Calculated properties

We ran DFT-PBE on RhNbGe (Pnma, orthorhombic) (compare: elements) and found that its volume per atom (PBE) is 15.65 Å3/atom and its formation energy ΔE_f at the Perdew–Burke–Ernzerhof level is -0.618 eV/atom.